zinc blende GaP in F-43m, Ta_Ga defect, minimum-energy configuration at every charge state
functional: HSE06 hybrid DFT
remark: the spin is unsure; a charge isn't stable at this strain; not checked against measurements
change in formation energy at +2% biaxial strain in the (001) plane in the most favourable orientation (charge -1, Fermi level at the valence band top): -285 meV